Compound  Space group  Method  Result
Li2FeIn(P2O7)2  P1  r²SCAN+U  mean atomic volume 12 A^3/atom
Ba4IrAu  C2/c  r²SCAN+rVV10  μ0M 0.020 T; spin polarization at EF -13 %
LaMgGa  Pnma  DFT (r2SCAN)  L* value 80; a* -2; b* (CIELAB color) -1; CIELAB chroma C* 2
LiYbSb  Pnma  DFT (r2SCAN)  fraction of incident sunlight absorbed by an opaque specimen 67 %; fraction of daylight transmitted by a 10-nm-thick film 50 %; spectral width of the indefinite-permittivity range 0.00 eV; mean interband ε″ (800–2500 nm) 7.2
Pu2Pd2In  P4/mbm  DFT (r2SCAN)  electronic DOS at the Fermi energy 1.07 per eV per atom
Rb2SnTeS2  C2/m  hybrid DFT (HSE06)  computed energy gap 2.5 eV
Au2Zn5  C2/c  DFT (r2SCAN)  free-carrier plasma frequency 6.82 eV; rms Fermi velocity ⟨v_F²⟩^(1/2) 9.98 ×10⁵ m/s; bulk resistivity × electron mean free path 11.4 ×10⁻¹⁶ Ω m²; minimum unscreened plasma frequency 6.22 eV; Drude plasma energy (maximum over directions) 7.47 eV; product of resistivity and electron mean free path along the most favourable axis 9.44 ×10⁻¹⁶ Ω m²
MgTi2W  P4/mmm  DFT (r2SCAN)  σ_abs/V for a small spherical nanoparticle in water at λ = 400–700 nm 13 μm²/μm³; σ_abs/V for a small spherical nanoparticle in water at λ = 700–1350 nm 4.2 μm²/μm³
NaAg2PtBr8  P2/m  r²SCAN+rVV10  D(EF) with spin-orbit interaction 0.37 per eV per atom
Sc6Ir7Ga16  Fm-3m  DFT (r2SCAN)  ε″ (interband, 0.5 eV) 82; ε″ (interband, 0.75 eV) 44; ε″ (interband, 1 eV) 49; ε″ (interband, 1.25 eV) 32; ε″ (interband, 1.5 eV) 22; ε″ (interband, 2 eV) 18
La3IrAl3Si2  P-62m  DFT (r2SCAN)  L* value 77; a* -2; b* (CIELAB color) -1; CIELAB chroma C* 2
Sr2ZnP  Amm2  r²SCAN+rVV10  mean atomic volume 27 A^3/atom
PbEuTe2  P4/mmm  r²SCAN+rVV10  electron eff. mass (ab plane) 0.20 m_0; me* along c 0.85 m_0
ordered InTe0.5S2.5  P1  r²SCAN+rVV10  second-order elastic constant C11 48.0 GPa; second-order elastic constant C12 21.7 GPa; second-order elastic constant C13 18.5 GPa; second-order elastic constant C22 39.2 GPa; second-order elastic constant C23 14.5 GPa; second-order elastic constant C33 39.1 GPa
FeCoB2  P21/m  DFT (r2SCAN)  log-log slope of magnetic moment versus volume 2.42; modulus of hydrostatic compression 269 GPa
cubic perovskite CaTiO3  -  DFT (r2SCAN)  splitting of the top two valence bands 0.00 eV